DFT results

- the aqueous equilibrium [VOF3(H2O)]⁻ + F⁻ ⇌ [VOF4]²⁻ + H2O: r2SCAN-D4/SMD//B3LYP-D4 with no outer waters (remark: the same calculation in ωB97M-V/SMD missed its lab check; the method's mean absolute error on like measurements is 8.8 log units) binding constant expressed as log10 K at 25 °C 12.3
- the aqueous equilibrium [Sn(H2O)5]²⁺ + C6H4N3⁻ ⇌ [Sn(C6H5N3)(OH)(H2O)2]⁺ + 2 H2O, ligand, in any protonation state: benzotriazole: ωB97M-V/SMD//B3LYP-D4 with 12 explicit outer waters (remark: this method missed its lab check; the method's mean absolute error on like measurements is 1.8 log units) binding constant expressed as log10 K at 25 °C 2.8, standard Gibbs free energy of reaction at 25 °C -15.7 kJ mol⁻¹